{"compound": "inverse perovskite LiBaF3", "system": "on the r2SCAN structure", "method": "HSE06, changed by as much as spin-orbit coupling changes the semilocal one", "calculated band gap [eV]": 8.70, "measured": "band gap = 9.8 eV"}